Computed values

MgZn$_2$N$_2$ (space group No. 164), (10$\bar{1}$1) surface plane, film 7.7 angstroms in thickness by r2SCAN+D3(BJ) -> computed band-gap energy 0.8 eV
pyrite-type RhO$_2$, (111) surface plane, film 8.3 angstroms in thickness by r2SCAN+D3(BJ)-ATM -> workfunction 6.7 eV
MgNi$_6$Ga$_8$ (space group No. 148), (10$\bar{1}$1) surface plane, film 11.2 angstroms in thickness by DFT (PBEsol) -> workfunction 4.6 eV
AuAg (space group No. 164), (0001) surface plane, film 9.5 angstroms in thickness by MACE-MPA-0 (machine-learned potential) -> surface energy 0.5 J m⁻²
Zr$_5$Sn$_3$P (space group No. 193), As dopant on a P site, 1-in-4 replacement by r2SCAN meta-GGA -> DOS within ~0.4 eV of E$_F$ 0.484 states/eV per atom
ordered Hf$_{0.5}$Zr$_{0.5}$B$_2$ (space group No. 191), (11$\bar{2}$0) surface plane, film 7.9 angstroms in thickness by DFT (PBEsol) -> surface energy 3.9 J m⁻²
In$_2$TeS$_4$ (space group No. 12) by HSE06+D3 -> calculated density 4.204 g/cc, average nearest-neighbor distance 2.469 Å, unit-cell edge length a 12.57 Å, cell length b 3.887 Å, c-axis length 9.548 Å, angle between the a and c axes of the conventional cell 124.7 degrees
HfMn4In (space group F-43m), Zr substituting for Hf, 1 in 4 by HSE06 hybrid DFT -> DOS within ~0.4 eV of E$_F$ 0.457 states/eV per atom, spin polarization around the Fermi energy -40.96 %, total spin moment per cell 58.8 μ_B, highest spin moment of any atom 4.139 μ_B
Ca$_2$VO$_4$, (010)-oriented film, ca. 14 Å thick, in the ordered crystal's own setting by DFT-LDA -> ionisation energy 2.6 eV
MgZn2Te3 (space group C2221), (110) surface, 11.8 Å film by r2SCAN meta-GGA -> surface energy 0.5 J m⁻²
WReS$_3$Se (space group No. 8), two-dimensional structure, 3 monolayers by rVV10 (remark: doubtful) -> workfunction 4.2 eV
In$_3$NAsSb (space group No. 8), (010) surface plane, film 6.1 angstroms in thickness by r2SCAN meta-GGA -> CBM depth below vacuum 4.3 eV
D024 TiPd$_3$ (space group No. 194), Sb dopant on a Pd site (site 2 of 2), 1-in-36 replacement by rMS-RPBEl (remark: doubtful: it includes the strain energy of another functional's geometry) -> substitution energy 1.3 eV
TiW$_2$MoAl$_{12}$ (space group No. 25), neutral vacancy on the Al sublattice (site 1 of 8), 32-site supercell, all Δμ = 0 relative to the elemental phases by r2SCAN-L (remark: doubtful: it includes the strain energy of another functional's geometry) -> E$_f$ 0.3 eV
Ba$_4$Cu$_3$O$_6$Se (space group No. 229), neutral Se antisite on the Cu site, 28-site supercell, all Δμ = 0 relative to the elemental phases by DFT (PBEsol) -> E$_f$ 0.5 eV
Sc$_3$NiAl$_3$Si$_2$ (space group No. 189), (10$\bar{1}$0) surface plane, film 22.7 angstroms in thickness by DFT-LDA (remark: doubtful: it includes the strain energy of another functional's geometry) -> surface energy 1.7 J m⁻²